Within r2SCAN+rVV10, the (110) surface of chalcopyrite CuAlSe2 [I-42d] is found to have an ionization potential (IP) of 5.5 eV.
Within the study of a defect (r2SCAN, against HSE06's band edges), an interstitial carbon atom in monoclinic Be2Sn2AsP3 [C2] is found to have a mid-gap defect formation energy in the most favourable chemical-potential limit of 3.66 eV and an interstitial E_f at E_F = E_g/2 (elemental chemical potential) of 3.66 eV.